Simulation summary

At the r²SCAN+rVV10 level, a single Na adatom on monolayer WSe2 shows a distance to the nearest Se atom (at the easiest hop's saddle) of 2.88 Å, a height above the clean surface's outermost atom (at the easiest hop's saddle) of 2.37 Å, a Bader charge (at the easiest hop's saddle) of 0.72 e and a magnitude of its Hirshfeld spin moment (at the easiest hop's saddle) of 0.24 μB.